First-principles data

Crystal	System	Method	Remark	Result
low-density amorphous InGaZnO4 (4.75 g/cm³)	In atom (bonded to 5 O; 3.19 Å from the defect) at interstitial H (charge +1; as a hydroxyl; nearest metals Ga at 2.4 Å, Zn at 2.6 Å, Ga at 3.2 Å, In at 3.2 Å and Ga at 3.4 Å)	r2SCAN meta-GGA	such values missed their lab check, which had only other elements; a learned potential made the glass; includes a lasting rearrangement of the glass	¹¹⁵In C_Q 310 MHz; asymmetry parameter η of the electric field gradient tensor 0.28
SiO2(101) (α-cristobalite, single SiOH: 4.9 nm⁻²)	surface O atom (bonded to Si, and to Mo of the adsorbate; 0.4 Å below the adsorbate-free surface's top heavy atom) beside the adsorbed product of the step O-MoCl4* + AlHMe2 → O-MoHCl3* + AlMe2Cl (earlier: MoCl5 binds at O-H and loses Cl as HCl), areal coverage of 0.61 per square nanometer	PBEsol ΔSCF on r²SCAN+rVV10 geometries	its lab check passed, but had no case like this; the product may have lower forms	E_B(O 1s) (adsorbate-free surface E_vac = 0, calibrated to one experimental line) 538.57 eV; ΔBE(O 1s) vs. the substrate peak 0.63 eV
reaction cymene* → cyclo[C(CH(CH3)2)CHCHC(CH2)CHCH]* + H* on Ru(0001)	cymene: p-cymene	harmonic transition-state theory on rev-vdW-DF2	this method missed its lab check on barriers	log10 of the forward rate constant in s⁻¹ at 200 °C 11.9; log10 of the forward rate constant in s⁻¹ at 300 °C 12.2; log10 of the forward rate constant in s⁻¹ at 400 °C 12.3; log₁₀(k_−1/s⁻¹), reverse step, per site with θ = 1 for each reacting adsorbate, T = 300 °C 6.5; log10 of the reaction probability per gas-surface collision at 300 °C 0.0
OH-terminated amorphous HfO2 (6.7 OH nm⁻²)	reaction HfCp2Cl2 → Hf(C5H5)2Cl* + Cl* (HfCp2Cl2 = dichlorobis(cyclopentadienyl)hafnium), 10 Pa gas pressure, 1.19 nm² cell	transition-state theory on HSE06-D3(BJ)//r²SCAN+rVV10	r2SCAN+rVV10 missed its lab check on sticking probabilities; a lower path may exist; one patch of a glass that a learned potential made	lg(k/s⁻¹) for the reaction starting from the adsorbed state, 250 °C 4.7
one N atom replacing one O atom in amorphous In-Ga-Zn oxide (In:Ga:Zn atomic ratio 5:1:3)	original O-site coordination: 1 Ga + 3 In at 1.88, 2.16, 2.18 and 2.23 Å, respectively	HSE06 hybrid DFT	a learned potential made the glass; not checked against measurements, and a related check on crystals missed; the RPA puts such levels lower in energy; one site in one model	(+1/-1) charge transition level below the CBM 0.44 eV
otherwise H-covered Si(001)-2×1 with rebonded SB steps	reaction Si3H8(g) → SiH(SiH3)2* + H* (dissociative adsorption) at the two atoms of the upper terrace's last dimer (bare Si and bare Si), 4.73 nm² cell	r²SCAN+rVV10	-	zero-point correction to E_a from the adsorbed state 0.00 eV; ZPE correction to the transition state energy, referenced to the separated reactants -0.01 eV; ZPE contribution to the adsorption energy of the precursor state before reaction 0.00 eV; zero-point energy correction to the reaction energy from the separated reactants to the product 0.05 eV
gas-phase reaction TiCl4(NH3) → TiCl4 + NH3	-	PBE0-D3(BJ)	not checked against measurements	DH_298 (bond dissociation enthalpy) 66.1 kJ mol⁻¹; ΔS_rxn at 298 K and 1 bar 138 J/(mol K)
gas-phase reaction WOBr4 + NH3 → WOBr3(NH2) + HBr	-	ωB97M(2)//PBE0-D3(BJ)	not checked against measurements	enthalpy of reaction at 298 K 24.6 kJ mol⁻¹
adsorbed CH3C(CH2)CH3 on Mo(111)	-	r²SCAN+rVV10//rev-vdW-DF2	the same calculation in rev-vdW-DF2 missed its lab check	E_ad (negative = bound) -1.63 eV; formation energy relative to CH4(g) and H2(g) 2.07 eV
(101) surface of tetragonal (P42/nmc) Hf0.5Zr0.5O2	indexed on the primitive cell, with water at a chemical potential of -1.5 eV from a free molecule's energy at 0 K, lowest termination found	r²SCAN+rVV10	not checked against measurements	water coverage 2.2 H2O per nm²
Na atom inserted into amorphous GeO2	defect charge +1, E_F at mid-gap, mean over cells (lowest-energy site in each)	HSE06 on r²SCAN geometries	not checked against measurements; a learned potential made the glass	solution energy (atomic Na reference) -4.47 eV